{"formula": "the gas-phase ligand exchange WO2(C2H5)Cl + Zn(C2H5)2 → WO2(C2H5)2 + Zn(C2H5)Cl", "xc": "ωB97X-D3(BJ)", "reaction entropy change ΔS at 298 K and a pressure of 1 bar [J/(mol K)]": -11.8, "zero-point energy correction to the reaction enthalpy [kJ mol⁻¹]": 0.3}